DFT (r2SCAN) run on IrNi₂ (I4/mmm, #139), Pt_Ir, 20% Pt (remark: doubtful) finished: net spin magnetic moment per cell = 11.41 μB, highest spin magnetic moment among all atomic sites = 0.847 μB
r2SCAN+rVV10+SOC run on LaPo (Fm3̄m, #225) finished: V/N = 36.1 Å³ per atom